Calculated properties

amorphous Si$_{3}$N$_{4}$ surface terminated with 4.3 NH$_{2}$ and 4.3 NH groups per nm², band of the Si-N stretch of NH2 bonded to Si (mixed with the wag of NH2 bonded to Si; the lower in wavenumber of 2 such; one mode per cell) at the reacting site before the step N-H* + SiMe3(NMe2) → N-SiMe3* + HNMe2, simulation cell of 1.2 nm² | r2SCAN+rVV10 (remark: not checked against measurements; one small patch, and a learned potential made the glass) | absolute IR intensity A per cell (E-field perpendicular to the surface) 19 km/mol
amorphous InGaZnO4 with 6.9 OH per nm², band of the antisymmetric C-H stretch of CH3 bonded to Al (2 modes per cell) at the reacting site after the step O-H* + O-AlMe2* → (O)2AlMe* + CH4 (earlier: AlMe3 monomer binds at O-H and loses Me as CH4), 1.2 nm² cell | rev-vdW-DF2 (remark: not checked against measurements; one small patch, and a learned potential made the glass; the product may have lower forms) | absolute IR intensity A per cell (E-field perpendicular to the surface) 3.7 km/mol
(101) surface of α-cristobalite SiO$_{2}$ with 4.9 Q³ silanols/nm², band of the Ti-O stretch of O bonded to Hf and Ti (one mode per cell) at the reacting site after the step Hf-O-H* + Ti(OMe)4 → Hf-O-Ti(OMe)3* + MeOH (earlier: HfCl4 binds at O-H and loses Cl as HCl, then H2O replaces the grafted group's Cl with OH, releasing HCl (three times)), simulation cell of 1.6 nm² | PBEsol (remark: not checked against measurements; the product may have lower forms; less sure, as it couples to atoms that were held) | absolute IR intensity A per cell (E-field perpendicular to the surface) 250 km/mol
bare monoclinic ZrO2(-111), band of the symmetric C-H stretch of CH3 bonded to Si (3 modes per cell) at the reacting site after the step SiMe3(NMe2) → SiMe3* + NMe2*, 1.3 nm² cell | rev-vdW-DF2 (remark: not checked against measurements; the product may have lower forms) | absolute IR intensity A per cell (E-field perpendicular to the surface) 1.2 km/mol
HfO$_{2}$($\bar{1}$11) (monoclinic, hydroxylated, terminal OH 2.3/nm², bridging OH 2.3/nm²), band of the Hf-O stretch of O bonded to Hf and Mo (mixed with the skeletal bend at Mo bonded to five O; the lower in wavenumber of 2 such; 3 modes per cell) at the reacting site after the step O-MoO2Cl* + H2O → O-MoO2(OH)* + HCl (earlier: MoO2Cl2 binds at O-H and loses Cl as HCl), simulation cell of 1.3 nm² | rev-vdW-DF2 (remark: not checked against measurements; the product may have lower forms; less sure, as it couples to atoms that were held) | absolute IR intensity A per cell (E-field perpendicular to the surface) 2.4 km/mol
clean Ru(0001), band of the antisymmetric deformation of CH3 bonded to N (mixed with the umbrella of CH3 bonded to N; the higher in wavenumber of 2 such; 2 modes per cell) at the reacting site after the step SiMe3* → SiMe2* + Me* (earlier: SiMe3(NMe2) dissociates at its bond to NMe2), simulation cell of 1.0 nm² | r2SCAN+rVV10 (remark: not checked against measurements; the product may have lower forms) | absolute IR intensity A per cell (E-field perpendicular to the surface) 4.5 km/mol
bare Ta(110), band of the C-C stretch of CH bonded to two C and Ru (mixed with the bend of CH bonded to two C and Ru; the higher in wavenumber of 2 such; 2 modes per cell) at the reacting site after the step RuCp2 → Ru(C5H5)* + C5H5*, 1.2 nm² cell | rev-vdW-DF2 (remark: not checked against measurements; the product may have lower forms) | absolute IR intensity A per cell (E-field perpendicular to the surface) 0.8 km/mol
clean Mo(110), band of the antisymmetric deformation of CH3 bonded to C (2 modes per cell) at the reacting site after the step Pt(MeCp)Me3 → Pt(MeCp)Me2* + Me*, simulation cell of 1.1 nm² | r2SCAN+rVV10 (remark: not checked against measurements; other bonds also changed, which the equation doesn't show; the product may have lower forms) | absolute IR intensity A per cell (E-field perpendicular to the surface) 1.7 km/mol
Si(111), with one OH on each top Si atom, band of the Hf-Cl stretch of Cl bonded to Hf (mixed with the motion of the slab's own bonds; 2 modes per cell) at the reacting site after the step O-H* + HfCl4 → O-HfCl3* + HCl, 1.2 nm² cell | rev-vdW-DF2 (remark: not checked against measurements; an idealized termination; the product may have lower forms; less sure, as it couples to atoms that were held) | absolute IR intensity A per cell (E-field perpendicular to the surface) 9.7 km/mol
hydroxylated α-Al2O3(0001), with 15.3 bridging OH per nm², band of the C-C stretch of CH2 bonded to C and Si (mixed with the C-C stretch of CH3 bonded to C; rock of CH3 bonded to C; the lower in wavenumber of 2 such; one mode per cell) at the reacting site after the step O-H* + Si(nPr)Cl3 → O-Si(nPr)Cl2* + HCl, 1.4 nm² cell | PBEsol (remark: not checked against measurements; the product may have lower forms) | absolute IR intensity A per cell (E-field perpendicular to the surface) 12 km/mol
pristine InAs(110), band of the torsion of CH3 bonded to N (mixed with the In-N stretch of N bonded to two C and In; skeletal bend at N bonded to two C and In; one mode per cell) at the reacting site after the step SiMe3(NMe2) → SiMe3* + NMe2*, simulation cell of 1.6 nm² | rev-vdW-DF2 (remark: not checked against measurements; the product may have lower forms) | absolute IR intensity A per cell (E-field perpendicular to the surface) 1.8 km/mol
H-covered Al0.25Ga0.75N(0001), band of the Ga-H stretch of GaH bonded to three N (2 modes per cell) at the reacting site before the step H* + H* → H2(g) (at two neighbouring top atoms (Ga-H and Ga-H); with H on three top atoms in four), simulation cell of 1.0 nm² | PBEsol (remark: not checked against measurements) | absolute IR intensity A per cell (E-field perpendicular to the surface) 39 km/mol
bare Ge(100), with buckled dimers (p(2×2)), band of the Ge-Si stretch of Si bonded to three C and Ge (mixed with the motion of the slab's own bonds; one mode per cell) at the reacting site after the step SiMe3(NMe2) → SiMe3* + NMe2*, 1.3 nm² cell | r2SCAN+rVV10 (remark: not checked against measurements; the product may have lower forms) | absolute IR intensity A per cell (E-field perpendicular to the surface) 1.7 km/mol
hydrogen-terminated Si$_{0.5}$Ge$_{0.5}$(100) (2×1 reconstruction, one hydrogen atom at each end of every dimer), band of the Si-H stretch of SiH bonded to three Ge (one mode per cell) at the reacting site before the step Si-H* + SiMe3(NMe2) → Si-SiMe3* + HNMe2, simulation cell of 1.2 nm² | r2SCAN+rVV10 (remark: not checked against measurements; one random arrangement of the alloy) | absolute IR intensity A per cell (E-field perpendicular to the surface) 18 km/mol
pristine GaN(10$\bar{1}$0), band of the antisymmetric Ga-N stretch of N bonded to three Ga and Hf (mixed with the skeletal bend at Ga bonded to four N; the 3rd highest in wavenumber of 3 such; 3 modes per cell) at the reacting site after the step Hf(NMe2)4 → Hf(NMe2)3* + NMe2*, simulation cell of 1.0 nm² | r2SCAN+rVV10 (remark: not checked against measurements; the product may have lower forms) | absolute IR intensity A per cell (E-field perpendicular to the surface) 5.2 km/mol